Computed values

scandium sesquisulfide(001) surface in Fddd, 16.4 Å thick film | HSE | specific surface energy: 0.5 J m⁻²
tetragonal AgCl$_{2}$Cs(100) surface, 9.9 Å thick film | HSE | specific surface energy: 0.2 J m⁻²
La3Si2C2 in I4/mmm, (100) surface, 3.8 Å film | PET-OMat-S (machine-learned potential) | specific surface energy: 0.8 J m⁻²
Sr3Bi2 in R-3c, (0001) surface, 10.8 Å film | HSE | specific surface energy: 0.4 J m⁻²
KLiS(100) surface in P4/nmm, 17.1 Å thick film | r²SCAN | specific surface energy: 0.5 J m⁻²
Ni$_{4}$Sb$_{2}$Y(100) surface in P4$_{2}$/mnm, 11.1 Å thick film | HSE (remark: doubtful: it includes the strain energy of another functional's geometry) | specific surface energy: 1.2 J m⁻²
AgAl in Fd-3m, (001) surface, 10.0 Å film | EAM (force field) | specific surface energy: 1.0 J m⁻²
CaMg$_{3}$(10$\bar{1}$1) surface in P6$_{3}$/mmc, 15.7 Å thick film | r²SCAN | specific surface energy: 0.7 J m⁻²
NiAu2 in C2/m, (001) surface, 6.7 Å film | MACE-MPA-0 (machine-learned potential) | specific surface energy: 1.0 J m⁻²
AlCu$_{2}$(001) surface in I4$_{1}$/amd, 5.6 Å thick film | PET-OMat-S (machine-learned potential) | specific surface energy: 1.4 J m⁻²
CoGeTi(100) surface in Pnma, 9.2 Å thick film | BEEF-vdW (remark: doubtful: it includes the strain energy of another functional's geometry) | specific surface energy: 2.2 J m⁻²
Ag$_{7}$Pd$_{2}$(10$\bar{1}$0) surface in P$\bar{3}$1m, 4.3 Å thick film | EAM (force field) | specific surface energy: 1.3 J m⁻²